{"formula": "MgPt9Al2", "sg": "P4/mmm", "xc": "DFT (r2SCAN)", "plasma energy ħω_p [eV]": 4.88, "Fermi velocity v_F (rms) [×10⁵ m/s]": 4.33, "λ × ρ_0 [×10⁻¹⁶ Ω m²]": 9.76, "minimum unscreened plasma frequency [eV]": 4.41, "maximum plasma energy ħω_p [eV]": 5.10, "ρλ along the most favorable axis [×10⁻¹⁶ Ω m²]": 9.02}
{"formula": "Cu3PSe2S2", "sg": "Pmn2_1", "xc": "DFT (r2SCAN)", "G-modulus [GPa]": 34.2, "Young's modulus [GPa]": 89.7, "Poisson's ratio": 0.31, "theoretical density [g/cm3]": 4.92, "B [GPa]": 78.5, "universal anisotropy": 0.26}